DFT results

FeNiP6 (C2/m) | r2SCAN meta-GGA | volume 14.4 Å³/atom
NaLiCr₂O₇ (Cmcm) | r²SCAN+rVV10 | volume 16.2 Å³/atom